When the 119Sn Mössbauer effect in Ag₅SnSe₆ (space group C2/m, #12) is calculated with r²SCAN, the Sn isomer shift relative to CaSnO₃ or SnO₂ is 1.72 mm/s, the ΔEQ(Sn) is -0.56 mm/s, the Vzz(Sn) is 6.69 ×10²¹ V/m² and the Sn quadrupolar asymmetry parameter ηQ is 0.05.
We ran r²SCAN on the 119Sn Mössbauer effect in RbNaSnO₃ (space group C2/c, #15) and found that its Sn isomer shift relative to CaSnO₃ or SnO₂ is 0.47 mm/s, its ΔEQ(Sn) is 0.87 mm/s, its Vzz(Sn) is -9.72 ×10²¹ V/m² and its Sn quadrupolar asymmetry parameter ηQ is 0.71.
We ran r²SCAN on the 119Sn Mössbauer effect in Ca₅Zn₄Sn (space group P4/mmm, #123) and found that its Sn isomer shift relative to CaSnO₃ or SnO₂ is 2.21 mm/s, its ΔEQ(Sn) is 1.20 mm/s, its Vzz(Sn) is -14.5 ×10²¹ V/m² and its Sn quadrupolar asymmetry parameter ηQ is 0.00.
When the 119Sn Mössbauer effect in Hf₃Ru₄Sn (space group Pmmm, #47) is calculated with r²SCAN, the Sn isomer shift relative to CaSnO₃ or SnO₂ is 1.22 mm/s, the ΔEQ(Sn) is -0.79 mm/s, the Vzz(Sn) is 9.24 ×10²¹ V/m² and the Sn quadrupolar asymmetry parameter ηQ is 0.39.
We ran r²SCAN on the 119Sn Mössbauer effect in AgGa₃Sn (space group P2₁/m, #11) and found that its Sn isomer shift relative to CaSnO₃ or SnO₂ is 2.47 mm/s, its ΔEQ(Sn) is 0.19 mm/s, its Vzz(Sn) is -2.31 ×10²¹ V/m² and its Sn quadrupolar asymmetry parameter ηQ is 0.21.
We ran r²SCAN on the 119Sn Mössbauer spectrum of Y12Ni6Sn (space group Im-3) and found that its Sn isomer shift relative to CaSnO₃ or SnO₂ is 1.66 mm/s and its ΔEQ(Sn) is 0.00 mm/s.
We ran r²SCAN+rVV10 on the 119Sn Mössbauer effect in K₂HgSnTe₄ (space group I4̄2m, #121) and found that its Sn isomer shift relative to CaSnO₃ or SnO₂ is 1.86 mm/s, its ΔEQ(Sn) is 0.08 mm/s, its Vzz(Sn) is -0.95 ×10²¹ V/m² and its Sn quadrupolar asymmetry parameter ηQ is 0.00.
We ran r²SCAN on the 119Sn Mössbauer effect in ZrNi₄Sn (space group F4̄3m, #216) and found that its Sn isomer shift relative to CaSnO₃ or SnO₂ is 1.42 mm/s and its ΔEQ(Sn) is 0.00 mm/s.
We ran r²SCAN+rVV10 on the 119Sn Mössbauer effect in Ca₂SnSe₄ (space group Pbam, #55) and found that its Sn isomer shift relative to CaSnO₃ or SnO₂ is 1.45 mm/s, its ΔEQ(Sn) is 0.88 mm/s, its Vzz(Sn) is -10.6 ×10²¹ V/m² and its Sn quadrupolar asymmetry parameter ηQ is 0.16.
We ran r²SCAN+rVV10 on the 119Sn Mössbauer effect in La₆SnGe₂Te₃ (space group C2/m, #12) and found that its Sn isomer shift relative to CaSnO₃ or SnO₂ is 2.02 mm/s, its ΔEQ(Sn) is 0.27 mm/s, its Vzz(Sn) is -2.93 ×10²¹ V/m² and its Sn quadrupolar asymmetry parameter ηQ is 0.91.
When the 119Sn Mössbauer effect in LaSnSb₃ (space group Pbcm, #57) is calculated with r²SCAN+rVV10, the Sn isomer shift relative to CaSnO₃ or SnO₂ is 3.18 mm/s, the ΔEQ(Sn) is 0.57 mm/s, the Vzz(Sn) is -6.38 ×10²¹ V/m² and the Sn quadrupolar asymmetry parameter ηQ is 0.72.
When the 119Sn Mössbauer effect in AgSnSe₂ (silver tin diselenide) (space group R3̄m, #166) is calculated with r²SCAN, the Sn isomer shift relative to CaSnO₃ or SnO₂ is 2.87 mm/s, the ΔEQ(Sn) is -0.04 mm/s, the Vzz(Sn) is 0.52 ×10²¹ V/m² and the Sn quadrupolar asymmetry parameter ηQ is 0.00.